Simulation summary

Formula	Space group	Theory	Volume [Å³ per atom]
Cs2Cu3FeO4	Ibam	PBE+U	16.9